| formula | symmetry | case | theory | remark | result |
|---|---|---|---|---|---|
| fully passivated Ge(100)-2×1 with one OH on each dimer atom along one side of the row and one H on each along the other | - | band of the O-H stretch of OH bonded to Ge (one mode per cell) at the reacting site after the step O-H* + HfCl4 → O-HfCl3* + HCl, cell area 1.3 nm² | r2SCAN+rVV10 | the product may have lower forms | harmonic wavenumber 3769 cm^-1; anharmonic frequency (Morse estimate) 3582 cm^-1; harmonic frequency with H replaced by D 2744 cm^-1 |
| PtAl2 | Fm-3m | Ni on Al's site | DFT (r2SCAN) | not checked against measurements | solution energy of Ni relative to bulk Ni and bulk Al 1.52 eV |
| the gas-phase oxygen transfer Ru(CO)3 + N2O → RuO(CO)3 + N2 | - | - | transition-state theory with Eckart tunneling on ωB97M-V//ωB97X-D3(BJ) | this method missed its lab check on rates; spin-contaminated; overstated, as the saddle lies below the reactants; a far lower saddle may exist | log10(k∞/cm³ molecule⁻¹ s⁻¹) at 100 °C -13.0; log10(k∞/cm³ molecule⁻¹ s⁻¹) at 200 °C -13.2; log10(k∞/cm³ molecule⁻¹ s⁻¹) at 300 °C -13.2; log10(k∞/cm³ molecule⁻¹ s⁻¹) at 400 °C -13.2 |
| Si (silicon) | - | Ge–Cu defect pair (Ge_Si–Cu_i), charge 0, spin 1/2, about C2v symmetry, nucleus: Ge with 4 Si at 2.39 to 2.44 Å and 1 Cu at 2.79 Å, part of the defect, 2.79 Å from the atom with the most spin | DD-PBE0 on HSE06 geometries | probably depends on the cell's size; the isotropic part lacks core polarization | isotropic hyperfine coupling A_iso of the ⁷³Ge nucleus -17.1 MHz; ⁷³Ge dipolar hyperfine constant T (A∥ = a_iso + 2T) -0.06 MHz |
| beta-gallia | - | Ca–Ti defect pair (Ca_Ga–Ti_Ga), energetically preferred configuration in each charge state | DD-r2SCAN | not checked against measurements | relaxation volume in charge state +1 with the Fermi level at the valence band maximum 14.4 Å³; relaxation volume in charge state +1 with the Fermi level at the conduction band minimum 21.6 Å³ |
| amorphous InGaZnO_x (In/Ga/Zn molar ratio 1/3/2) | - | O atom (bonded to 1 Ga and 3 Zn; 3.48 Å from the defect) at an O vacancy holding one H (charge +1; as H on metal; the missing O was bonded to 2 Ga and 1 Zn; nearest metals Ga at 1.8 Å, Zn at 2.0 Å, Ga at 2.8 Å, Zn at 3.3 Å and Ga at 3.5 Å) | HSE06 on r2SCAN geometries | such values missed their lab check; a learned potential made the glass; includes a lasting rearrangement of the glass | ¹⁷O quadrupole coupling constant (C_Q) 4.46 MHz |
| clean (0001) surface of ruthenium | - | band of the C-C stretch of CH3 bonded to C (mixed with the skeletal bend at C bonded to two C and O; the 3rd highest in wavenumber of 3 such; 2 modes per cell) at the reacting site after the step Cu(acac)2 → Cu(acac)* + acac*, cell area 1.0 nm² | r2SCAN+rVV10 | such values missed their lab check in r2SCAN+rVV10; the product may have lower forms | minimum harmonic wavenumber among the band's modes 640 cm^-1; harmonic wave number of the uppermost mode in the band 646 cm^-1 |
| hydroxylated monoclinic HfO2(-111), with 2.3 terminal OH and 2.3 bridging OH per nm² | - | reaction O-H* + HfI4 → O-HfI3* + HI (first ligand exchange), 1.31 nm² cell | HSE06-D3(BJ)//r2SCAN+rVV10 | r2SCAN+rVV10 missed its lab check on barriers; a higher saddle may lie on the way; a lower path may exist; other bonds change too; the path ends above the lowest product, and the step's own rise may be far lower | effective energy barrier including the desorption step (largest climb from any state to any later state) 1.63 eV |
| B-O bond cleavage in the borosilicate glass cluster model BF2-OSi(OH)3 by HF together with HCl in aqueous solution | - | associative reaction path, 1 M etchant as a preformed complex, 3 added explicit waters | PBE0-D3(BJ)/SMD//B3LYP-D4 | this method missed its lab check; rough, as its top isn't a saddle | effective activation Gibbs energy at 25 °C (maximum rise above the lowest preceding minimum, reactants included) 68.9 kJ mol⁻¹; lg(k/s⁻¹) per bond from Eyring theory at 25 °C and c(preassociated etchant) = 1 mol/L 0.7 |
| titanium diffusion along the Σ=5 (001) twist boundary of face-centred cubic Al | - | - | DFT (PBEsol) | the same calculation in r2SCAN missed its lab check | migration energy of the substitutional titanium–aluminum vacancy complex along [-130] 1.20 eV; Ti interstitial(cy) migration barrier along [310] 0.95 eV; Ti interstitial(cy) migration barrier along [-130] 0.97 eV |
| bare Si(001)-2×1 in a supercell containing four dimers | - | neutral Bi atom on Si's site, 1.18 nm² surface cell | HSE06-D3(BJ)//r2SCAN+rVV10 | r2SCAN+rVV10 missed its lab check; includes a rearrangement of the surface | E_seg, 9th → 3rd layer, under a dimer row (negative if favorable) -0.21 eV; E_seg(9→4), site below a dimer row, negative = favourable -0.34 eV |
| post-reaction complex of the gas-phase silylation Zr(N(CH3)2)4 + Si2H6 → Zr(N(CH3)2)3(SiH3) + SiH3N(CH3)2 | - | spin-zero state | ωB97M-V//ωB97X-D3(BJ) | not checked against measurements | H − H(separated reactants) at 298 K -13.8 kJ mol⁻¹ |